PBEsol on HSE06 geometries gives Ga on Al's site next to a vacancy of N in wurtzite AlN [P63mc] (charge +2, spin 1/2, about Cs symmetry, nucleus: Al with 3 N at 1.82 Å, 3.63 Å from the atom with the most spin) a ²⁷Al quadrupolar coupling constant of 27.0 MHz and a N↑ − N↓ in the atom's Voronoi cell of 0.064 electrons.

HSE06//r2SCAN+rVV10 predicts that a reconstructed hydroxylated tetragonal SrTiO3(001), SrO-terminated, with OH bridging two Sr and lattice OH, after adsorbing 5.0 HF per nm² (1.21 nm² cell) (remark: a rebuilt layer, which a real surface needn't reach) has a modification-induced vacuum level shift, measured against the potential deep inside the slab of 0.88 eV.

rev-vdW-DF2 predicts that a single Re adatom on one-layer MoTe2 (remark: the same calculation in r2SCAN+rVV10 missed its lab check on metal adatoms; the adatom is metastable, as it's lower once it enters or rearranges the surface) has an adsorption energy relative to the free atom (negative = bound) of -1.496 eV.

LAK on r2SCAN geometries predicts that an O atom (bonded to 2 In, 1 Ga and 1 Zn; 2.89 Å from the defect) at an O vacancy (charge +2; the missing O was bonded to 1 In, 2 Ga and 1 Zn; nearest metals In at 2.2 Å, Ga at 2.3 Å, Ga at 2.3 Å, Zn at 2.4 Å and Ga at 3.2 Å) in amorphous In-Ga-Zn-O (In:Ga:Zn = 1:2:1) (remark: such values missed their lab check; a learned potential made the glass; includes a lasting rearrangement of the glass) has an electric quadrupole coupling constant C_Q of the O-17 nucleus of 3.16 MHz.

r2SCAN with HSE06 band edges predicts that phosphorus at the magnesium position in MgO2Zn [Pmc21, #26] (an ordered alloy, with the pure elements as reservoirs) (remark: an unsure finite-size correction; not checked against measurements) has a defect formation energy E^f for a mid-gap Fermi level of 0.94 eV and a lowest-formation-energy charge state at midgap of 3 e.

binary-encounter-Bethe (BEB) theory on G0W0 levels//ωB97X-D3(BJ) gives gaseous C6H5I (name: iodobenzene) (remark: not checked against measurements) a Maxwellian EII rate coefficient at kT_e = 2 eV of 8.3e-16 m³/s, a Maxwellian EII rate coefficient at kT_e = 3 eV of 5.8e-15 m³/s, a Maxwellian EII rate coefficient at kT_e = 5 eV of 3.3e-14 m³/s and a Maxwellian EII rate coefficient at kT_e = 10 eV of 1.5e-13 m³/s.

DFT (PBEsol) gives the band of the bend of SiH bonded to three Si (the lower in wavenumber of 2 such; one mode per cell) at the reacting site after the step BH3(g) → BH2* + H* (at neighbouring atoms of two dimers in one row (bare Si and bare Si)) on (001) face of silicon (2×1 structure, rest of the surface covered with H) (2.4 nm² cell) (remark: the product may have lower forms) a harmonic vibrational frequency of 572 cm⁻¹.

DFT (r2SCAN) gives Ru [Fm-3m, #225] (in uniaxial strain normal to (110), lateral lattice held) (remark: run without spin, though a magnetic state lies lower at the highest stress; past the first instability in r2SCAN) a separation of the neighboring ruthenium atoms pulled apart most under tensile loading to 6% strain of 2.837 Å, a separation of the neighboring ruthenium atoms pulled apart most under tensile loading to 9% strain of 2.917 Å, a separation of the neighboring ruthenium atoms pulled apart most under tensile loading to 12% strain of 2.997 Å, a separation of the neighboring ruthenium atoms pulled apart most under tensile loading to 15% strain of 3.078 Å, a separation of the neighboring ruthenium atoms pulled apart most under tensile loading to 18% strain of 3.158 Å and a separation of the neighboring ruthenium atoms pulled apart most under tensile loading to 21% strain of 3.238 Å.

r2SCAN on r2SCAN+rVV10 geometries gives an unsupported 6-cation-layer (100) slab cleaved from ferroelectric o-ZrO2 (Pca21) (polar axis c, 1×2 cell, bare, doped with 2 Nd for Zr and 1 O vacancy per 51 Å² cell, dopants in the outermost cation layer) (remark: the same calculation in r2SCAN+rVV10 missed its lab check; the doped film is only metastable; the doped film is only metastable with the dopants in the middle) an E_seg relative to the middle of the film (negative means favorable) of -0.819 eV per Nd.

RPBE + harmonic transition-state theory on rescaled r2SCAN geometries and vibrations gives B migration by the interstitial mechanism in Ti5Si3 [P63/mcm] (in the fastest direction, along [001]) (remark: not checked against measurements) a base-10 logarithm of the diffusivity D (m²/s) at 100 °C of -42.4, a base-10 logarithm of the diffusivity D (m²/s) at 400 °C of -26.0, a base-10 logarithm of the diffusivity D (m²/s) at 800 °C of -18.3, an apparent activation energy of the diffusion coefficient at 400 °C of 2.73 eV and a log10 D0 (D0 in m²/s, T = 400 °C) of -5.5.

r2SCAN with half a core hole gives an O atom (neighbours Zn at 1.97 Å (which has 4 O), In at 2.10 Å (5 O), Zn at 2.10 Å (4 O), In at 2.33 Å (6 O); 1.61 Å from the defect) at an O vacancy (charge +2; the missing O was bonded to 1 In and 2 Zn; nearest metals Zn at 2.0 Å, Zn at 2.1 Å, In at 2.3 Å, Zn at 3.2 Å and In at 3.6 Å) in amorphous In-Zn oxide (In:Zn = 5:1) (1 eV broadening, energy scale calibrated to ZnO's measured peak) (remark: such values missed their lab check; a learned potential made the glass) a X-ray absorption onset E_onset at the O K edge (0.25 Mb criterion) of 531.20 eV, a center of gravity of the O K-edge absorption from 528 to 548 eV of 538.44 eV, an energy position of peak 1 of 3 in the O K-edge X-ray absorption near-edge structure of 533.3 eV, a hν at the 2nd of 3 O K-edge absorption maxima of 536.3 eV and an E_peak (O K-edge absorption, peak 3 of 3) of 541.2 eV.

HSE06-D3//r2SCAN+rVV10 predicts that OH adsorbed on bare α-Al2O3(1-102) (coverage 0.82 per nm², intact) (remark: not checked against measurements; the gap nearly closes, so it's sensitive to the cell and method) has an adsorption energy E_ads (negative = exothermic) of -1.13 eV.